DFT results

C18H38Cl4CrO4Zn2 in P-1 by r2SCAN+rVV10 -> occupation n_3d per Cr atom 4.4, chromium 3d band centre (filled states only, valence band top at zero) -1.84 eV, occupation n_3d per Zn atom 10, zinc 3d band centre (filled states only, valence band top at zero) -6.98 eV, occupation n_1s per H atom 0.6, hydrogen 1s band centre (filled states only, valence band top at zero) -6.63 eV
La2Mg6In3 in P-62m, hexagonal by r2SCAN meta-GGA -> imaginary part of the dielectric constant due to interband transitions at 0.5 eV 73, imaginary part of the dielectric constant due to interband transitions at 0.75 eV 41, imaginary part of the dielectric constant due to interband transitions at 1 eV 36, imaginary part of the dielectric constant due to interband transitions at 1.25 eV 26, imaginary part of the dielectric constant due to interband transitions at 1.5 eV 28, imaginary part of the dielectric constant due to interband transitions at 2 eV 19
Ba5AuZn4 in P4/mmm, tetragonal by r2SCAN meta-GGA -> shortest Ba–Au bond length 3.48 Å, shortest Ba–Zn bond length 3.51 Å
MgIrGe2 in Cmcm, orthorhombic by r2SCAN meta-GGA -> R at λ = 450 nm 50 %, R at λ = 550 nm 47 %, R at λ = 633 nm 50 %, R at λ = 650 nm 50 %
Ba5In2Ge in I4/mcm by r2SCAN meta-GGA -> average Bader volume of Ba 36.6 Å3, average Bader volume of In 48.6 Å3, average Bader volume of Ge 59.6 Å3
Sr2SnSe3 in Immm, orthorhombic by r2SCAN+rVV10 -> B/G ratio 1.75, longitudinal speed of sound 4.17 km/s, shear sound velocity 2.38 km/s, Debye velocity 2.64 km/s, Debye temperature (Θ_D) 255 K, lower limit of lattice thermal conductivity 0.52 W m⁻¹ K⁻¹
Rb2ReI2Cl4 in C2/m, monoclinic by r2SCAN+rVV10 -> occupation n_3p per Cl atom 5.5, chlorine 3p band centre (filled states only, valence band top at zero) -2.82 eV
Cs4La3USe8 in R-3m by r2SCAN+rVV10 -> occupation n_5p per Cs atom 6.0, cesium 5p band centre (filled states only, valence band top at zero) -9.91 eV, occupation n_5d per La atom 1.7, occupation n_4f per La atom 0.2, lanthanum 4f band centre (filled states only, valence band top at zero) -2.59 eV, occupation n_6d per U atom 1.9
FrCeS2 in P63/mmc, hexagonal by HSE06 hybrid DFT -> calculated E_gap 2.9 eV
Ru2AuGa3 in P4/mmm, tetragonal by r2SCAN meta-GGA -> λ_dip (reflectance) 410 nm, reflectance at the dip minimum 41 %
PuZnAsO in R-3m, rhombohedral by r2SCAN meta-GGA -> calculated band gap E_g of the nonmetallic spin channel 1.29 eV
Zr3Ag2Zn in P4/mmm by r2SCAN meta-GGA -> local magnetic moment on Ag 0.05 μB